- COOH* dissociation into CO* and OH* on Ru(10-15): harmonic transition-state theory on optB88-vdW//rev-vdW-DF2 (remark: the same calculation in rev-vdW-DF2 missed its lab check on barriers) log10(k_1/s⁻¹), forward step, T = 200 °C 10.2, log10(k_1/s⁻¹), forward step, T = 300 °C 10.8, log10(k_1/s⁻¹), forward step, T = 400 °C 11.2, log10 of the backward rate constant in site⁻¹ s⁻¹ at 300 °C and unit coverages 0.2
- the reaction Zn(C2H5)2F* → Zn(C2H5)2* + F* on Mo(110): harmonic transition-state theory on rev-vdW-DF2 (remark: this method missed its lab check on barriers; a bond is so stretched that an adsorbate may be little more than its pieces; the path may not begin at the reactant's pose; no saddle was found on the path) log10(k_1/s⁻¹), forward step, T = 200 °C 12.9, log10(k_1/s⁻¹), forward step, T = 300 °C 13.0, log10(k_1/s⁻¹), forward step, T = 400 °C 13.1